Simulation summary

* Al2In2PAs3 [Amm2]: DFT-r2SCAN (remark: doubtful: it includes the strain energy of another functional's geometry) formation energy referenced to the Amm2 phases of In$_4$PAs$_3$ and Al$_4$PAs$_3$ 13.30 meV per atom